1. VCs2I3F in No. 71, under uniaxial strain of +3% in the [010] direction: hybrid DFT (HSE06) atomic volume 38.3 Å^3/atom
2. Zn4SnSe2Te3 in No. 160: DFT-PBEsol formation energy per atom -0.27 eV per atom
3. AlLaH6 in No. 225: AM05 wavenumber of the lowest-lying optical phonon at the Brillouin zone centre (negative if imaginary) -230.5 cm-1
4. Au2TiSc in No. 123: r2SCAN+rVV10 average DOS within approximately ±0.2 eV of the Fermi level 0.676 states/eV per atom, Fermi velocity averaged over the Fermi surface 4.611 10⁵ m/s, spin polarisation near the Fermi level 15.33 %, largest atomic spin magnetic moment 1.073 μ_B
5. Sr2CdO3 in Imm2, +2.4% biaxial strain in the (001) plane: AM05 atomic volume 16.3 Å^3/atom
6. LaLi2AgP2 in No. 164: DFT (r2SCAN) atomic volume 18.2 Å^3/atom
7. InScN2 in No. 59: DFT-PBEsol me* 0.78 m0
8. NbS2 (niobium disulfide) in No. 166, under 1.5 GPa pressure: BEEF-vdW wavenumber of the lowest-lying optical phonon at the Brillouin zone centre (negative if imaginary) 212.4 cm-1
9. V2BaAs2O11 in No. 166: DD-PBE0 calculated min. direct gap 1.803 eV
10. HfO2 (hafnium oxide) in No. 29, (001)-plane biaxial strain: -3%: DFT-PBEsol (remark: without LO-TO splitting) highest-frequency Γ mode without LO–TO splitting 772 cm-1 [experiment: unstrained HfO2 (monoclinic, P21/c): highest zone-centre phonon 774 cm⁻¹ (highest Raman-active mode, Raman spectroscopy)]
11. ZnMoO4 (zinc molybdate) in No. 14, (001)-plane biaxial strain: -1%: PET-OMAD-S (machine-learned potential) energy difference ΔE with respect to the unstrained lattice 0.275 meV per atom, ⟨σ∥⟩ (tension positive) -0.164 GPa
12. Ag3Al5 in Fmm2: PET-OMAD-S (machine-learned potential) wavenumber of the lowest-lying optical phonon at the Brillouin zone centre (negative if imaginary) 70.37 cm-1
13. Ru2Ag in No. 140: DFT-PBEsol formation energy per atom 0.98 eV per atom
14. GaTlFr2Cl6 in No. 225: DFT (r2SCAN) ρ_calc 4.824 g/cm³, mean nearest-neighbour distance 2.745 Å, a-axis lattice constant 10.87 Å, Ga-site bond length averaged over the 6 nearest neighbours 2.384 Å
15. LuTiN2 in R-3m: AM05 atomic volume 11.0 Å^3/atom
16. CdPdCaBa in No. 160: DFT-PBEsol formation energy per atom -0.37 eV per atom
17. CdCaSrAsSb in No. 36, under uniaxial strain of -2% in the [100] direction: M11 calculated band gap 5.46 eV
18. Ba2InO3F in P4/nmm, +2% biaxial strain in the (001) plane: PET-OMAD-S (machine-learned potential) atomic volume 17.5 Å^3/atom
19. RbCsSiH6 in No. 216: DFT (LDA) K0 23 GPa
20. Mo4W3Ta in No. 47, lattice parameters set to TaV3Mo4 values: DFT-PBEsol (remark: doubtful) average DOS within approximately ±0.2 eV of the Fermi level 0.489 states/eV per atom
21. Y2Cu2Te3S in Cm: DFT (r2SCAN) (remark: doubtful) me* 0.52 m0
22. Mo2WTaAs4 in No. 25: DFT-PBEsol average DOS within approximately ±0.2 eV of the Fermi level 0.508 states/eV per atom, isotropic shear modulus μ (Hill approximation) 113.1 GPa, E_Hill 285.8 GPa, VRH Poisson's ratio 0.263, longitudinal sound velocity vl (polycrystalline) 5.651 km s⁻¹, shear sound speed (polycrystalline) 3.204 km s⁻¹
23. YInGaAlAs4 in Pm: DFT (LDA) calculated band gap 0.41 eV
24. ThSi2-type yttrium disilicide in No. 141, under uniaxial strain of +3% in the [100] direction, other dimensions fixed: HISS calculated band gap 0.00 eV [experiment: unstrained YSi2 (phase not stated): band gap 0 eV (metallic, no gap)]